Simulation summary

surface-bound MoF5 on (10-11)-oriented hexagonal MoSi2 with silicon termination | rev-vdW-DF2 (remark: the surface itself rearranges) | shortest adsorbate-to-substrate Mo–Si bond distance 2.52 Å | shortest Mo(adsorbate)–Mo(surface) bond length 2.96 Å | shortest adsorbate-to-substrate F–Si bond distance 1.72 Å | shortest adsorbate-to-substrate F–Mo bond distance 2.19 Å | maximum Mo-F bond length within the adsorbate 2.28 Å
adsorbed MoBr2 on Si-terminated Mo3Si(110) | rev-vdW-DF2 | shortest adsorbate-to-substrate Mo–Si bond distance 2.45 Å | shortest Mo(adsorbate)–Mo(surface) bond length 2.51 Å | shortest adsorbate-to-substrate Br–Mo bond distance 2.76 Å | Mo–Br bond length in the adsorbate 2.56 Å
MoCp adsorbed on Si-terminated Mo5Si3(110) | rev-vdW-DF2 | shortest adsorbate-to-substrate Mo–Si bond distance 2.41 Å | shortest Mo(adsorbate)–Mo(surface) bond length 2.95 Å | maximum Mo-C bond length within the adsorbate 2.34 Å | C-C bond length of the adsorbed species 1.43 Å